Computed values

tetragonal CaAgZnSi₂ (space group I4̄m2) by r2SCAN (remark: without LO-TO splitting) → highest-frequency Γ mode without LO–TO splitting 457 1/cm
N (space group Immm) by MACE-MPA-0+D3(BJ) (machine-learned potential) (remark: doubtful: it relaxed to a cell whose proportions differ from the given one's by over 8%) → cell volume per atom 23 Å^3/atom